Q: What does ωB97X-V give for an intermediate of the gas-phase ligand exchange Mo(N(CH3)2)4 + SiH2I2 → Mo(N(CH3)2)3I + SiH2IN(CH3)2 (spin singlet, original and newly formed bonds coexisting)?
A: The molybdenum–nitrogen distance for the bond that the reaction cleaves is 2.27 angstrom, the Mo-N Mayer bond order (bond broken by the reaction) is 0.35, the silicon–iodine distance for the bond that the reaction cleaves is 2.53 angstrom, the Si-I Mayer bond order (bond broken by the reaction) is 0.90, the r_Mo–I (bond formed during the reaction) is 3.11 angstrom and the MBO of the Mo–I bond that forms in the reaction is 0.39.